triclinic Zn<sub>3</sub>RhCa<sub>3</sub> (P-1), gallium incorporated on the zinc sublattice (Ga<sub>Zn</sub>) (3-fold site), 1 out of 12 by PBEsol+DMFT → maximum long-time d-shell magnetic moment in the paramagnetic phase 0.034 Bohr magnetons, maximum equal-time d-shell moment 0.962 Bohr magnetons
RhNi3 (P63/mmc), (0001) surface, 4.1 Å film by PBEsol+DMFT → maximum long-time d-shell magnetic moment in the paramagnetic phase 0.450 Bohr magnetons, maximum equal-time d-shell moment 1.235 Bohr magnetons, quasiparticle mass enhancement 2.322
monoclinic WMo<sub>3</sub>SeS<sub>7</sub> (Cm) by PBEsol+DMFT → maximum long-time d-shell magnetic moment in the paramagnetic phase 0.000 Bohr magnetons, maximum equal-time d-shell moment 1.733 Bohr magnetons
γ′-Co<sub>3</sub>Ta, (311) facet, d<sub>slab</sub> = 5.4 Å by PBEsol+DMFT → maximum long-time d-shell magnetic moment in the paramagnetic phase 0.782 Bohr magnetons, maximum equal-time d-shell moment 1.588 Bohr magnetons, quasiparticle mass enhancement 1.925